Computed values

Crystal	Method	Breaking C-H bond distance at the TS [angstrom]	H–O distance in the transition state, forming bond [angstrom]	Magnitude of the imaginary vibrational wavenumber at the saddle point, slab kept rigid [1/cm]	net Bader charge on the adsorbate in the activated complex [e]	ΔE_ZPE‡ for the forward reaction [eV]
reaction CH2C(C)CH2* + O* → CH2C(C)CH* + OH* on the Ru(10-11) surface	rev-vdW-DF2	1.46	1.27	1684	-1.56	-0.19